According to DFT (r2SCAN), Mg2NbN3 (Immm) has a calculated band gap of 0.3 eV.
At the DD-RSH-CAM with spin-orbit coupling level, Mg₂ZnI₆ (P3̄1m, no. 162) shows a calculated band gap of 4.0 eV.
At the DD-r2SCANH with spin-orbit coupling level, MoBS3 (P-3m1) shows a calculated band gap of 1.8 eV.
At the DFT (r2SCAN) level, α-molybdenum disilicide (I4/mmm, no. 139) shows a calculated band gap of 0.0 eV.
According to hybrid DFT (HSE06), LiSr₂IO₆ (C2/m, no. 12) has a calculated band gap of 4.7 eV.
According to HSE06+D3, thorium nitride iodide (R3̄m, no. 166) has a calculated band gap of 2.7 eV.
At the hybrid DFT (HSE06) level, AcSBr (Pbca, no. 61) shows a calculated band gap of 4.1 eV.
At the hybrid DFT (HSE06) level, NaTaN₂ (R3̄m, no. 166) shows a calculated band gap of 2.2 eV.
At the hybrid DFT (HSE06) level, bismuth uranate (P3̄m1, no. 164) shows a calculated band gap of 2.7 eV.
At the hybrid DFT (HSE06) level, Sr₂RuH₆ (Fm3̄m, no. 225) shows a calculated band gap of 3.6 eV.
At the hybrid DFT (HSE06) level, In₂HfI₆ (P2₁/c, no. 14) shows a calculated band gap of 2.2 eV.
At the hybrid DFT (HSE06) level, Nd2MgTiO6 (P21/c) (remark: 4f levels left out) shows a calculated band gap of 5.0 eV.
According to DD-r2SCANH with spin-orbit coupling, BaBr2·H2O (P21/m) has a calculated band gap of 7.1 eV.
According to HSE06+D3, PbGeP₂S₆ (P2₁, no. 4) has a calculated band gap of 2.6 eV.
According to evGW0, Cs₂CaCl₄ (I4/mmm, no. 139) has a calculated band gap of 8.6 eV.
According to hybrid DFT (HSE06), CsLi₂Cl₃ (I4/mmm, no. 139) has a calculated band gap of 6.8 eV.